Calculated properties

r2SCAN meta-GGA gives Al3SiCN3 (P3m1, #156) a cell volume per atom of 10.4 Å3/atom.
r2SCAN meta-GGA predicts that ScInMoO6 (Pnc2, #30) has a cell volume per atom of 11.8 Å3/atom.
GGA-PBEsol gives Zr4N5 (C2/m, #12) a cell volume per atom of 12.9 Å3/atom.
r2SCAN meta-GGA predicts that Be7B3 (Im-3m, #229) has a cell volume per atom of 7.6 Å3/atom.
r2SCAN meta-GGA gives La3BiO7 (Cmcm) a cell volume per atom of 16.0 Å3/atom.
r2SCAN meta-GGA predicts that Cs2SnO3 (C2/m) has a cell volume per atom of 24.5 Å3/atom.
r2SCAN meta-GGA gives K3TaNb2B6O18 (Pmn21) a cell volume per atom of 13.5 Å3/atom.
HSE06 hybrid DFT gives Ag2CdSiSeS3 (Cm) a cell volume per atom of 23.3 Å3/atom.
r2SCAN meta-GGA gives Be7O6S (R3, #146) a cell volume per atom of 7.8 Å3/atom.
HSE06 hybrid DFT predicts that Ge3P5 (Cm, #8) has a cell volume per atom of 25.8 Å3/atom.
r²SCAN+rVV10 predicts that LiBe2GaSe4 (Pc, #7) has a cell volume per atom of 19.6 Å3/atom.
r²SCAN+rVV10 gives KBa2Ag3Te6 (Pmmn, #59) a cell volume per atom of 30.6 Å3/atom.
r2SCAN meta-GGA gives La4Mg (I4/mmm, #139) a cell volume per atom of 35.8 Å3/atom.
r²SCAN+rVV10 predicts that TiNb3Te3I5 (R3m, #160) has a cell volume per atom of 29.3 Å3/atom.
r2SCAN meta-GGA predicts that Ti3NbMo2C6 (C2/m) has a cell volume per atom of 10.3 Å3/atom.
r2SCAN meta-GGA predicts that MgTa3O8 (Immm, #71) has a cell volume per atom of 11.5 Å3/atom.